{"formula": "Ga dangling bond back-bonded to three As atoms near the Al₂O₃/In₀.₅Ga₀.₅As(110) interface", "case": "0.8 Å into the In0.5Ga0.5As from interface 2, the lower (110) face of In0.5Ga0.5As against Al2O3", "xc": "HISS", "remark": "one site in one model; the same calculation in HSE06 failed its lab check on Si and SiC", "effective U for charge state 0 [eV]": 0.09}
{"formula": "interstitial O in amorphous In-Ga oxide (In:Ga = 3:1)", "case": "at a site where it rests at charge 0 as a peroxide ion, with O bonded to In at 2.09 Å, In at 2.23 Å, and O bonded to In at 2.20 Å, In at 2.22 Å", "xc": "DFT-r2SCAN", "remark": "a learned potential made the glass; not checked against measurements, and a related check on crystals missed; a single hole may be bound too weakly; one site in one model", "effective Hubbard correlation energy U of the defect [eV]": -0.35}